Within N12, Ti2W(010) (#11) (6.7 Å thick layer) (remark: doubtful: it includes the strain energy of another functional's geometry) is found to have a surface energy of 2.4 J/m2. Within GAM, a neutral Mg antisite on the Ir site (Mg_{Ir}) in Ir4Mg3Zr (#123) (32-atom simulation cell) is found to have a density of states within about 0.4 eV of the Fermi level of 0.344 states/eV per atom. Re replacing Zn (Re_{Zn}) in chalcopyrite-type Sb2SnZn (substitution level 1/8) was studied in vdW-DF-cx (remark: doubtful: it includes the strain energy of another functional's geometry), where its substitution energy equals 3.0 eV. Al replacing Si (Al_{Si}) (next to 4 Si) in ordered Sn0.125Ge0.25Si0.625 (#121) (substitution level 1/25) was studied in hybrid DFT (HSE06), where its computed widest gap near the Fermi level equals 0.914 eV and its computed gap between filled and empty levels equals 0.000 eV. The (100) surface of Sc2Pd2Sn (P4/mbm) (3.7 Å film) was studied in rev-vdW-DF2, where its work function equals 4.3 eV. Within MVS, AsB2Ga4N4P (#8) (remark: doubtful) is found to have a hole mass (harmonic mean over directions) of 0.332 m_e. Within PET-OMat-S (machine-learned potential), GaLa2NiSi2 (#44) is found to have a shear modulus (Hill average) of 42.42 GPa, a Young's modulus (Hill average) of 108.6 GPa, a Poisson's ratio (Hill average) of 0.280, a longitudinal speed of sound in a polycrystal of 4.838 km/s, a transverse speed of sound in a polycrystal of 2.673 km/s and an elastic Debye temperature of 318.6 K. Within DFT-PBEsol, Cr at a substitutional site (Cr_{Mn}) in Mn (#225) (substitution level 1/27) is found to have a density of states within about 0.4 eV of the Fermi level of 1.421 states/eV per atom.